- Al(SeH)Se(001) surface (space group Pm, monoclinic): DFT-r2SCAN (remark: may be polar) surface energy 0.24 J/m²
- BaAl4O7 (space group C2/c): DFT-HSE06 theoretical band gap 5.41 eV
- CuGePSe (space group Pca21, orthorhombic): DFT-r2SCAN bulk modulus 77 GPa
- SrAg2GeS4(111) surface (space group Ama2, orthorhombic): DFT-r2SCAN surface energy 0.50 J/m²
- Y2TeS (space group R3m), (02-21) surface: DFT-r2SCAN surface energy 0.91 J/m²
- ZnAlON(110) surface (space group Pmn21, orthorhombic): DFT-r2SCAN ionization energy 5.67 eV
- orthorhombic SiSe2 (space group Ibam, orthorhombic): rev-vdW-DF2 theoretical least direct gap 1.67 eV
- rock salt HoS: r2SCAN+rVV10 (remark: 4f moments left out) magnetic moment 0.00 μB per atom